CaCu2O3 (#59) by r2SCAN+U -> net magnetization 0.00 μB/atom